First-principles data

r2SCAN meta-GGA run on tetragonal Zr3ZnAl2 (P4/mmm) finished: density = 5.750 g/cm³, mean distance to the nearest neighbour = 2.958 Å, lattice constant a = 3.038 Å, lattice constant c = 12.30 Å, mean distance from the Zr site to its 14 nearest neighbours = 3.150 Å
r2SCAN meta-GGA run on Cd3Zn3SeOTe4 (Cm) finished: density = 5.757 g/cm³, mean distance to the nearest neighbour = 2.468 Å, lattice constant a = 22.50 Å, lattice constant b = 4.244 Å, lattice constant c = 6.879 Å, β of the conventional cell = 90.73 °
r2SCAN meta-GGA run on orthorhombic NbSi4C2Ge3 (Imm2) finished: density = 4.512 g/cm³, mean distance to the nearest neighbour = 2.054 Å, lattice constant a = 3.213 Å, lattice constant b = 18.62 Å, lattice constant c = 5.502 Å, mean distance from the Nb site to its 2 nearest neighbours = 2.183 Å
r2SCAN+D3(BJ) run on monoclinic ordered Al0.25Ga0.75Te0.25Se0.5S0.25 (Pm) finished: density = 4.472 g/cm³, mean distance to the nearest neighbour = 2.423 Å, lattice constant a = 6.540 Å, lattice constant b = 3.802 Å, lattice constant c = 8.546 Å, β of the conventional cell = 104.6 °
r2SCAN meta-GGA run on Hf2V2N3 (Imm2) finished: density = 10.33 g/cm³, mean distance to the nearest neighbour = 2.079 Å, lattice constant a = 4.258 Å, lattice constant b = 4.391 Å, lattice constant c = 8.612 Å, mean distance from the V site to its first shell of neighbours = 2.128 Å
HSE06 hybrid DFT run on tetragonal ordered Mg0.5Zn0.25Hg0.25S (P-42m) finished: density = 4.047 g/cm³, mean distance to the nearest neighbour = 2.412 Å, lattice constant a = 5.690 Å, lattice constant c = 5.613 Å, mean distance from the Mg site to its 4 nearest neighbours = 2.449 Å
HSE06 hybrid DFT run on Ba2LuAgO4 (P4/mmm) finished: density = 6.584 g/cm³, mean distance to the nearest neighbour = 2.263 Å, lattice constant a = 4.283 Å, lattice constant c = 8.544 Å, mean distance from the Lu site to its 6 nearest neighbours = 2.182 Å
DFT (PBEsol) run on Y2Rh (Fm-3m) finished: density = 6.154 g/cm³, mean distance to the nearest neighbour = 2.908 Å, lattice constant a = 6.717 Å, mean distance from the Y site to its 3 nearest neighbours = 2.908 Å
DFT (PBEsol) run on trigonal Sc3Ni2Pt (P-3m1) finished: density = 7.729 g/cm³, mean distance to the nearest neighbour = 2.711 Å, lattice constant a = 4.487 Å, lattice constant c = 5.513 Å, mean distance from Ni to its 8 nearest neighbours = 2.744 Å, mean distance from Pt to its 8 nearest neighbours = 2.763 Å
r2SCAN meta-GGA run on ScW5 (Cmmm) finished: density = 16.28 g/cm³, mean distance to the nearest neighbour = 2.726 Å, lattice constant a = 4.486 Å, lattice constant b = 9.680 Å, lattice constant c = 4.528 Å, mean distance from the W site to its first shell of neighbours = 2.901 Å
r2SCAN meta-GGA run on orthorhombic Ba4AgAu3As2P2 (Imm2) finished: density = 7.546 g/cm³, mean distance to the nearest neighbour = 2.877 Å, lattice constant a = 4.523 Å, lattice constant b = 18.14 Å, lattice constant c = 7.829 Å, mean distance from Ag to its 3 nearest neighbours = 2.621 Å
r2SCAN meta-GGA run on orthorhombic NbVFe (Imma) finished: density = 8.044 g/cm³, mean distance to the nearest neighbour = 2.541 Å, lattice constant a = 4.897 Å, lattice constant b = 5.061 Å, lattice constant c = 6.653 Å, mean distance from the V site to its 6 nearest neighbours = 2.431 Å
r2SCAN meta-GGA run on orthorhombic Ca2ScN3 (Immm) finished: density = 3.374 g/cm³, mean distance to the nearest neighbour = 2.317 Å, lattice constant a = 3.345 Å, lattice constant b = 4.793 Å, lattice constant c = 10.26 Å, mean distance from the N site to its 6 nearest neighbours = 2.399 Å
r2SCAN meta-GGA run on In4As3P (Pm-3m) finished: density = 6.621 g/cm³, mean distance to the nearest neighbour = 2.820 Å, lattice constant a = 5.639 Å, mean distance from P to its 6 nearest neighbours = 2.820 Å, mean distance from As to its 6 nearest neighbours = 2.820 Å
r2SCAN meta-GGA run on cubic TaRe (Pm-3m) finished: density = 18.79 g/cm³, mean distance to the nearest neighbour = 2.762 Å, lattice constant a = 3.190 Å, mean distance from the Re site to its 8 nearest neighbours = 2.762 Å
r2SCAN meta-GGA run on cubic PdAu7 (Fm-3m) finished: density = 17.95 g/cm³, mean distance to the nearest neighbour = 2.896 Å, lattice constant a = 8.191 Å, mean distance from the Au site to its 12 nearest neighbours = 2.896 Å
r2SCAN meta-GGA run on rhombohedral ordered ZrS1.75Te0.25 (R3m) finished: density = 3.981 g/cm³, mean distance to the nearest neighbour = 2.595 Å, lattice constant a = 7.571 Å, lattice constant c = 18.07 Å, mean distance from the Zr site to its 6 nearest neighbours = 2.616 Å
r2SCAN meta-GGA run on tetragonal CrW3Cu4Al4 (I4mm) finished: density = 9.733 g/cm³, mean distance to the nearest neighbour = 2.550 Å, lattice constant a = 4.406 Å, lattice constant c = 16.97 Å, mean distance from Cr to its 14 nearest neighbours = 2.815 Å, mean distance from W to its 14 nearest neighbours = 2.819 Å
r2SCAN meta-GGA run on trigonal RbPbIrH6 (P3m1) finished: density = 6.312 g/cm³, mean distance to the nearest neighbour = 1.884 Å, lattice constant a = 5.137 Å, lattice constant c = 5.652 Å, mean distance from the Rb site to its 9 nearest neighbours = 2.879 Å
r2SCAN+D3(BJ) run on trigonal Zr2SnS2Se4 (P3m1) finished: density = 5.086 g/cm³, mean distance to the nearest neighbour = 2.640 Å, lattice constant a = 3.752 Å, lattice constant c = 18.24 Å, mean distance from the Zr site to its 6 nearest neighbours = 2.657 Å
DFT (PBEsol) run on CaLaCeZn (I4/mmm) finished: density = 5.290 g/cm³, mean distance to the nearest neighbour = 3.215 Å, lattice constant a = 5.376 Å, lattice constant c = 16.71 Å, mean distance from the Ce site to its 5 nearest neighbours = 3.050 Å
r2SCAN meta-GGA run on orthorhombic HfNbCN (Pmma) finished: density = 10.73 g/cm³, mean distance to the nearest neighbour = 2.209 Å, lattice constant a = 5.410 Å, lattice constant b = 3.159 Å, lattice constant c = 5.386 Å, mean distance from the Nb site to its 6 nearest neighbours = 2.260 Å
r2SCAN meta-GGA run on ZnSnSb2 (R3m) finished: density = 5.636 g/cm³, mean distance to the nearest neighbour = 2.699 Å, lattice constant a = 4.465 Å, lattice constant c = 21.89 Å, mean distance from the Sb site to its 4 nearest neighbours = 2.755 Å; vs measured: ZnSnSb2 (phase not stated): density 5.67 g/cm³ (298 K, X-ray)
r2SCAN meta-GGA run on monoclinic ordered Mg0.5Hg0.5PbTe2 (Pm) finished: density = 6.545 g/cm³, mean distance to the nearest neighbour = 2.886 Å, lattice constant a = 7.795 Å, lattice constant b = 4.521 Å, lattice constant c = 8.676 Å, β of the conventional cell = 107.4 °
rVV10 run on monoclinic ordered Hf0.5Ti0.5Te3 (Pm) finished: density = 7.013 g/cm³, mean distance to the nearest neighbour = 2.902 Å, lattice constant a = 6.011 Å, lattice constant b = 3.874 Å, lattice constant c = 10.18 Å, β of the conventional cell = 97.69 °
DFT (PBEsol) run on triclinic CsSeO4 (P-1) finished: density = 3.760 g/cm³, mean distance to the nearest neighbour = 1.841 Å, lattice constant a = 5.709 Å, lattice constant c = 7.793 Å, mean distance from the Cs site to its 6 nearest neighbours = 3.124 Å
r2SCAN meta-GGA run on tetragonal CuAl3Sb2Te2 (P-4m2) finished: density = 4.694 g/cm³, mean distance to the nearest neighbour = 2.630 Å, lattice constant a = 4.318 Å, lattice constant c = 12.20 Å, mean distance from the Al site to its 4 nearest neighbours = 2.664 Å
r2SCAN meta-GGA run on tetragonal ordered CuIn0.5Ga0.5 (P4/mmm) finished: density = 8.442 g/cm³, mean distance to the nearest neighbour = 2.649 Å, lattice constant a = 3.187 Å, lattice constant c = 6.035 Å, mean distance from the Cu site to its 13 nearest neighbours = 2.852 Å
HSE06 hybrid DFT run on tetragonal ordered LiMg0.5Zn0.5As (P-4m2) finished: density = 3.795 g/cm³, mean distance to the nearest neighbour = 2.612 Å, lattice constant a = 4.280 Å, lattice constant c = 6.053 Å, mean distance from the As site to its 8 nearest neighbours = 2.621 Å
r2SCAN meta-GGA run on SrTe (P63/mmc) finished: density = 4.673 g/cm³, mean distance to the nearest neighbour = 3.372 Å, lattice constant a = 4.665 Å, lattice constant c = 8.114 Å, shortest distance from Sr to another atom = 3.372 Å; vs measured: SrTe (rock-salt, Fm-3m): density 4.83 g/cm³
rVV10 run on LuAuSTe (R-3m) finished: density = 8.235 g/cm³, mean distance to the nearest neighbour = 2.723 Å, lattice constant a = 4.482 Å, lattice constant c = 36.96 Å, mean distance from the Lu site to its 4 nearest neighbours = 2.771 Å
DFT (PBEsol) run on trigonal beryllium antimonide (P-3m1) finished: density = 5.393 g/cm³, mean distance to the nearest neighbour = 2.446 Å, lattice constant a = 3.820 Å, lattice constant c = 6.594 Å, mean distance from the Be site to its first shell of neighbours = 2.541 Å